Computed values

Formula	Space group	Case	Method	Remark	Result
KPrMo2O8	C2/c, monoclinic	-	DFT (r2SCAN)	-	density 4.84 g/cm³; energy above competing phases -18 meV/atom
Cd2ZnSe3	Imm2	interstitial Ag	a hydrogen-like model (on r2SCAN+rVV10's band mass)	a hydrogen-like estimate	defect's donor level by DD-RSH-CAM, below the conduction-band bottom 0.02 eV; defect's deepest level by DD-RSH-CAM, from the nearer band edge 0.02 eV
Hf4CoAg	P4/mmm	-	DFT (PBEsol)	-	density 13.20 g/cm³; energy above competing phases 31 meV/atom; states at Fermi level 0.59 per eV per atom
Ir3Ge7	Im-3m, cubic	(110) face	DFT (r2SCAN)	-	surface energy 1.2 J/m²